Calculations on Sn2TeSe [R3m] with the study of doping limits (r2SCAN+rVV10, against HSE06's band edges) yield a p-type pinning level E_pin − E_VBM of -0.78 eV and an n-type doping limit below the CBM of 0.20 eV.

Calculations on Ga4SbP3 [Pmn21] with the study of doping limits (r2SCAN+rVV10, against HSE06's band edges) yield a p-type pinning level E_pin − E_VBM of -0.99 eV and an n-type doping limit below the CBM of -0.04 eV.

Calculations on RuTeSe [P213] with the study of doping limits (r2SCAN+rVV10, against HSE06's band edges) yield a p-type pinning level E_pin − E_VBM of -0.27 eV and an n-type doping limit below the CBM of -1.25 eV.

Calculations on LiP3H2 [Cc] with the study of doping limits (r2SCAN, against HSE06's band edges) yield a p-type pinning level E_pin − E_VBM of 0.79 eV, an n-type doping limit below the CBM of 0.56 eV and a lower of the n-type and p-type doping limits of 0.56 eV.